DFT results

- CaCoGa6 [P4/mmm, no. 123], neutral Ca vacancy, 32 atoms/cell: r2SCAN meta-GGA density of states within about 0.4 eV of the Fermi level 0.442 states/eV per atom
- Hf6PtIn2 [P-62m, no. 189]: HISS density of states within about 0.4 eV of the Fermi level 0.590 states/eV per atom
- Pd8AuIn2 [C2/m, no. 12]: HISS density of states within about 0.4 eV of the Fermi level 0.282 states/eV per atom
- Ba2Au3InGa4 [P-4m2, no. 115], neutral antisite Ga on the Au sublattice (4-fold site), 30 atoms/cell: r²SCAN+SOC density of states within about 0.4 eV of the Fermi level 0.445 states/eV per atom